HSE06 (partly with r²SCAN force constants) + T-matrix and Boltzmann transport gives a Sr-on-Si substitution in 3C-silicon carbide (defect density 1e20 cm-3, +2 charge state, 2 unpaired spins, electron-phonon scattering not included) (remark: the same calculation in r2SCAN missed its lab check on dopants that give free carriers; leaves out scattering by the defect's spin or reorientation; may not be converged in the phonon mesh; from a small supercell, whose images affect the defect strongly) a lattice thermal conductivity at 300 K (with only the defect's mass change) of 248 W/(m K).